DFT results

WC run on hexagonal Gd₂O₃, ε_biax = +1% in the (0001) plane finished: net magnetic moment μ = 2.80 μB per atom
DFT (PBE) run on rubidium lanthanum manganese oxide (RbLaMnO₃) (Imm2), at 2 gigapascals finished: net magnetic moment μ = 0.57 μB per atom
DFT (PBEsol) run on BaO₆SnSrV (P3m1) finished: net magnetic moment μ = 0.10 μB per atom
LAK run on Ru-Ni-Al compound RuNi₆Al (P4/mmm) finished: net magnetic moment μ = 0.76 μB per atom
RPBE run on lithium iron nitride (Li₃FeN₂) (Ibam), +1.8% shear, axes [001] and [100] finished: net magnetic moment μ = 0.17 μB per atom
r2SCAN meta-GGA run on titanium vanadium silver oxide (Ti₂V₆AgO₁₃) (P1) finished: net magnetic moment μ = 0.41 μB per atom
AM05 run on HfVN2 (P4/mmm) (remark: doubtful) finished: net magnetic moment μ = 0.13 μB per atom
DFT (PBEsol) run on hafnium vanadium sulfide (HfVS₄) (P4̄m2) finished: net magnetic moment μ = 0.17 μB per atom
LDA+U run on cadmium cobalt oxide (CdCoO₃) (Pm3̄m) (remark: doubtful) finished: net magnetic moment μ = 0.51 μB per atom
DFT (PBE) run on tungsten titanium vanadium oxide (WTiV₂O₈) (C2/m), [100] axis strained uniaxially by +1.5% finished: net magnetic moment μ = 0.31 μB per atom
DFT (PBE) run on Co-Cu compound Co₂Cu (P3̄m1) finished: net magnetic moment μ = 1.04 μB per atom
DFT (PBEsol) run on bismuth iron aluminum oxide (Bi₂FeAlO₆) (R3), [0001] axis strained uniaxially by +2.25% (remark: not the ground state) finished: net magnetic moment μ = 0.50 μB per atom
AM05 run on CoNiC2 (P4/mmm), on the lattice of CoNiB2 finished: net magnetic moment μ = 0.22 μB per atom
PBEsol+U run on copper zinc oxide (CuZn₅O₆) (Cm) finished: net magnetic moment μ = 0.08 μB per atom
r2SCAN meta-GGA run on CoLi₄O₆Te (C2) finished: net magnetic moment μ = 0.25 μB per atom
DFT (PBEsol) run on Co-Al compound CoAl (R3̄m), ε_biax = +1% in the (0001) plane finished: net magnetic moment μ = 0.71 μB per atom